Formula & Space group & Case & Method & Result \\
\hline
monoclinic BaSrGa8 & C2/m, #12 & under uniaxial strain of +1% in the [100] direction & PBE & longest distance from Ba to its first shell of neighbours 3.598 Å; mean transverse strain -0.339 % \\
BaTiO3 & Amm2 & -1.5% biaxial strain in the (010) plane & PBE & longest distance from Ba to its first shell of neighbours 3.016 Å; strain normal to the (010) plane 0.642 % \\
orthorhombic Ba2TiSnO6 & Pmm2, #25 & - & PBE & longest distance from Ba to its first shell of neighbours 2.983 Å \\
perovskite barium zirconium sulfide & Pnma, #62 & - & r2SCAN & longest distance from Ba to its first shell of neighbours 3.337 Å \\
orthorhombic BST50 & Amm2, #38 & under uniaxial strain of -0.5% in the [100] direction & PBEsol & longest distance from Ba to its first shell of neighbours 2.869 Å \\
monoclinic BaB2S4 & Cc, #9 & ε_biax = +2.4% in the (100) plane & PBEsol & longest distance from Ba to its first shell of neighbours 3.462 Å; strain normal to the (100) plane -2.456 % \\
orthorhombic Ba2SrTi3O9 & Pmm2, #25 & under uniaxial strain of -0.5% in the [100] direction & r2SCAN & longest distance from Ba to its first shell of neighbours 2.907 Å; mean transverse strain 0.175 % \\
orthorhombic BaPbTi2O6 & Amm2, #38 & under uniaxial strain of +1.6% in the [001] direction & PBEsol & longest distance from Ba to its first shell of neighbours 2.990 Å; mean transverse strain -0.213 % \\
BaAg2ZrTe4 & Cmm2 & +1% uniaxial strain along [010] & PBE & longest distance from Ba to its first shell of neighbours 3.812 Å; mean transverse strain -0.139 % \\
monoclinic Ba4P2FCl & C2/m, #12 & ε_biax = +1% in the (010) plane & PBEsol & longest distance from Ba to its first shell of neighbours 3.300 Å; strain normal to the (010) plane -0.659 % \\
monoclinic CsBaSb4 & Pm, #6 & ε_biax = +1% in the (100) plane & PBE & longest distance from Ba to its first shell of neighbours 4.359 Å; strain normal to the (100) plane -0.790 % \\
orthorhombic BaSrHf2O6 & Cmmm, #65 & under uniaxial strain of -0.75% in the [100] direction & PBEsol & longest distance from Ba to its first shell of neighbours 3.126 Å; mean transverse strain 0.135 % \\
orthorhombic Ba3Ti2SnO9 & Cmmm, #65 & - & r2SCAN & longest distance from Ba to its first shell of neighbours 2.904 Å \\
monoclinic BaNi2GeAs & C2/m, #12 & under uniaxial strain of -2% in the [010] direction & PBEsol & longest distance from Ba to its first shell of neighbours 4.001 Å; mean transverse strain 0.779 % \\
monoclinic BaNi2As2 & C2/m, #12 & ε_biax = -1% in the (001) plane & PBE & longest distance from Ba to its first shell of neighbours 4.210 Å; strain normal to the (001) plane 0.773 % \\
orthorhombic barium hydride & - & under uniaxial strain of -1.2% in the [100] direction & PBEsol & longest distance from Ba to its first shell of neighbours 2.933 Å; mean transverse strain 0.269 % \\
BaTeF6 & Fdd2 & -2% uniaxial strain along [010] & r2SCAN & longest distance from Ba to its first shell of neighbours 3.157 Å; mean transverse strain 0.541 % \\